PBEsol run on Te (P3121), +4.5% shear strain between [0001] and [1-100] (remark: doubtful: it relaxed to a cell whose proportions differ from the given one's by over 8%) finished: lowest optical phonon at the zone centre (negative if imaginary) = 79.14 cm⁻¹
r2SCAN+D3(BJ) run on Zn2SnSiN4 (I-4), +2% biaxial strain in the (001) plane finished: lowest optical phonon at the zone centre (negative if imaginary) = 163.2 cm⁻¹, mean electronic relative permittivity = 5.713, long-wavelength refractive index (mean over directions) = 2.390
BEEF-vdW run on Ag1 Nb2 (I4/mcm) finished: lowest optical phonon at the zone centre (negative if imaginary) = 36.96 cm⁻¹
PBEsol run on C1 Ge3 Pb1 Si2 Sn1 (Cm) finished: lowest optical phonon at the zone centre (negative if imaginary) = 22.81 cm⁻¹
PBEsol run on B2 N1 P1 (I-42d) finished: lowest optical phonon at the zone centre (negative if imaginary) = 391.2 cm⁻¹, mean electronic relative permittivity = 7.864, mean lattice thermal conductivity at 300 K = 213.9 W/(m K), lattice thermal conductivity across the c axis at 300 K = 221.7 W/(m K), lattice thermal conductivity along the c axis at 300 K = 198.2 W/(m K), mean lattice thermal conductivity at 300 K with a single isotope of each element = 230.0 W/(m K)
r2SCAN run on Al1 As2 Ga2 P1 (I-4m2), at 0.5 GPa finished: lowest optical phonon at the zone centre (negative if imaginary) = 85.55 cm⁻¹, mean lattice thermal conductivity at 300 K = 45.74 W/(m K), lattice thermal conductivity across the c axis at 300 K = 50.88 W/(m K), mean lattice thermal conductivity at 300 K with a single isotope of each element = 47.01 W/(m K)
HSE06 run on Pt5 Re1 (Cmmm) finished: lowest optical phonon at the zone centre (negative if imaginary) = 94.24 cm⁻¹
SevenNet-0 (machine-learned potential) run on Al3 Co1 Cu1 Ni1 (P3m1) finished: lowest optical phonon at the zone centre (negative if imaginary) = 73.90 cm⁻¹